First-principles data

a mean-field microkinetic model on rev-vdW-DF2 (worse than guessing on published processes) run on thermal ALD of Ru on Ru(0001) from Ru(Me-amd)2(CO)2, then Al(CH3)3, doses: 10 Pa for 2 s then 100 Pa for 10 s, with 5 s purges, Me-amd: N,N'-dimethylacetamidinate (remark: this model missed its lab check; the model has no sink for the precursor's carbon, so any that stays limits growth; no growth of Ru, with solid C favoured; that may be false, as this functional puts deposition too far uphill; the co-reactant alone keeps depositing its own metal) finished: net Ru growth per cycle (300 °C) = 0.00 atoms/nm²
HSE06+rVV10 on r2SCAN+rVV10 geometries run on one chromium atom on an unsupported 1H-WSe2 monolayer with a pair of selenium vacancies stacked directly above one another in the two faces (remark: not checked against measurements; the top is a crossing of two electronic states; assumes that the spin changes freely) finished: barrier to pass through the sheet from where it lands = 3.18 eV
binary-encounter-Bethe (BEB) theory on Hartree-Fock orbitals with an ωB97M-V threshold run on gaseous GaF3(NHMe2), name: (dimethylamine)trifluorogallium (remark: not checked against measurements) finished: total electron-impact ionization cross section at 100 eV = 12.1 Å², total electron-impact ionization cross section at 200 eV = 10.8 Å², total electron-impact ionization cross section at 500 eV = 7.05 Å², total electron-impact ionization cross section at 1000 eV = 4.50 Å²
RPBE run on B in an interstitial site at the commensurate B20 CoSi(001)/TiN(111) interface with Ti termination on the TiN side, areal solute density 1/1.15 nm⁻², commensurate 6:15 surface cells, θ = 0°, ε(TiN) = 1.5%, -2.4% (remark: not checked against measurements; an idealized interface, with no sites tried inside the TiN; the interface was relaxed in a higher electronic state) finished: segregation energy from an interstitial site in bulk CoSi (negative if bound) (most stable site) = -2.65 eV
DFT (r2SCAN) run on amorphous In-Ga-Zn oxide (In:Ga:Zn = 4:2:3), In atom (bonded to 5 O at 2.07 to 2.27 Å), defect-free, quenched sample 4 (remark: such values missed their lab check, which had only other elements; a learned potential made the glass) finished: quadrupole coupling C_Q of ¹¹⁵In = 202 MHz, field-gradient asymmetry η = 0.76
r2SCAN+rVV10 run on wurtzite Al0.67Sc0.33N with Ga on 16.7% of the cation sites, (0001) film at 0% biaxial strain, one quasi-random Al24Sc16Ga8N48 cell, lowest unconstrained path found for polarization reversal in 48 formula units (remark: not checked against measurements) finished: switching barrier = 72.5 meV per formula unit
ωB97M-V/C-PCM//B3LYP-D4 run on Si(NHSiH3)(NH2)2-NH2 + H3O⁺ acid hydrolysis reaction in water (Si–N cleavage, silicon nitride cluster model), 3 additional explicit H₂O, etchant at 1 mol L⁻¹, associative reaction path (remark: this method missed its lab check) finished: Gibbs energy of the reactant complex relative to the separated reactants (25 °C) = -25.6 kJ/mol, Gibbs energy of the first transition state relative to the separated reactants (Si-O forms, 25 °C) = -7.9 kJ/mol, Gibbs energy of the first intermediate relative to the separated reactants (adduct, 25 °C) = -8.3 kJ/mol, Gibbs energy of the second intermediate relative to the separated reactants (adduct, 25 °C) = 2.8 kJ/mol, Gibbs energy of the third intermediate relative to the separated reactants (adduct, 25 °C) = -76.0 kJ/mol, Gibbs energy of the fourth transition state relative to the separated reactants (Si-N breaks, 25 °C) = -56.5 kJ/mol
HSE06 on r2SCAN+rVV10 geometries run on lutetium-doped wurtzite AlN (16.7% of cation sites), biaxially strained (-3%) (0001) film, single Al40Lu8N48 SQS, coherent polarization reversal through the layered hexagonal phase finished: calculated band gap (at the transition state) = 3.97 eV
LAK + Landauer transport run on O interstitial at the asymmetric Σ27 (1 -4 1)/(-11 -4 5) grain boundary in bcc Mo (θ = 35.4°), site ranked 64 of 87 by stability with a machine-learned interatomic potential (1 = most stable), 0.79 solute atoms/nm² (remark: the same calculation in r2SCAN missed its lab check on pure metals' clean boundaries; the solute changed the boundary's structure) finished: specific resistance added to the clean boundary's = 0.154 fΩ m², specific resistance = 1.15 fΩ m², mean electron reflection probability (incident from the (1 -4 1) grain) = 57.9 %, mean electron reflection probability (incident from the (-11 -4 5) grain) = 57.1 %, Landauer conductance per area = 0.4998 ×10¹⁵ S/m²
ωB97M-V/SMD//B3LYP-D4 run on second intermediate in the aqueous cleavage of the Si-O bond of Si(OH)2-O in the ring Si(OH)2O(SiH2O)2 (a cluster model of strained SiO2) by water (helped by H3PO4), 3 further explicit waters, etchant at 1 mol/L, associative path; at this point: adduct finished: Si-O Wiberg bond order (bond to the leaving group) = 0.68, intrinsic atomic orbital charge on the central Si = 1.86 e, intrinsic atomic orbital charge on the leaving O = -1.01 e
r2SCAN+rVV10 run on SiMe2(NMe2)2 adsorbed on fluorinated β-Ga2O3(010), with 2.9 terminal F and 8.7 bridging F per nm², associative (non-dissociative) adsorption at 0.73 nm⁻² (remark: not checked against measurements; the surface is metastable, as it has a lower form) finished: adsorption energy (negative if bound) = -2.47 eV
DFT (PBEsol) run on layered hexagonal (held flat) Al0.75Sc0.25N with O on 12.5% of anion sites and compensating vacancies on 4.17% of cation sites, σ = 0, single SQS configuration, Al34Sc12N42O6 (remark: not checked against measurements) finished: lattice constant a = 3.409 Å, lattice constant c = 4.210 Å
DFT (r2SCAN) run on Si2N2O (space group #36), Si-site Cu (Cu_Si), ground-state structure at each charge state q (remark: not checked against measurements) finished: lowest principal value of the elastic dipole (positive if it expands the crystal) (charge -3, Fermi level at the valence band top) = 11.5 eV, middle principal value of the elastic dipole (positive if it expands the crystal) (charge -3, Fermi level at the valence band top) = 17.0 eV, highest principal value of the elastic dipole (positive if it expands the crystal) (charge -3, Fermi level at the valence band top) = 19.6 eV
rev-vdW-DF2 run on the reaction Ir(C2H4)2(Cp)* → Ir(C2H4)2* + (Cp)* on Ir(111) (remark: this method puts whole depositions too far uphill) finished: reaction energy (each species adsorbed separately) = -2.73 eV
DFT (r2SCAN) run on non-crystalline InGaZnO4 formed by cooling at 3 kelvin per picosecond, Zn atom (bonded to 4 O; 3.76 Å from the defect) at interstitial H (charge +1; as a hydroxyl; nearest metals Zn at 2.4 Å, Zn at 2.5 Å, In at 2.7 Å, Ga at 2.7 Å and Zn at 2.8 Å) (remark: not checked against measurements; a learned potential made the glass; includes a lasting rearrangement of the glass; without the cell's charged background, about 0.2 eV higher per unit of positive charge; with the core hole its sign may differ) finished: initial-state Zn 1s binding-energy shift (relative to its element's mean in the defect-free film) = 0.71 eV, initial-state Zn 1s binding-energy shift (relative to the same atom without the defect) = -0.02 eV
PBEsol on r2SCAN geometries run on TiN(001)/m-HfO2(010)/TiN(001) stack with 7.5 extra O atoms per nm², O vacancy (2.1 Å into the monoclinic HfO2(010) from the electrode's outer plane; nearest its centre are O at 1.6 Å, O at 2.0 Å and Hf at 2.1 Å) in a stack (remark: atoms' shifts narrowly missed their lab check; one small model of the interface; includes a wider rearrangement of the stack) finished: initial-state N 1s binding-energy shift caused by the defect (one atom 2.6 Å from the defect's centre) = 0.07 eV, initial-state Hf 4f binding-energy shift caused by the defect (one atom 2.6 Å from the defect's centre) = -0.03 eV, initial-state Ti 2p binding-energy shift caused by the defect (one atom 3.0 Å from the defect's centre) = 0.13 eV, initial-state O 1s binding-energy shift caused by the defect (one atom 3.0 Å from the defect's centre) = 0.05 eV, initial-state O 1s binding-energy shift caused by the defect (one atom 3.2 Å from the defect's centre) = -0.04 eV, initial-state N 1s binding-energy shift caused by the defect (one atom 3.3 Å from the defect's centre) = -0.02 eV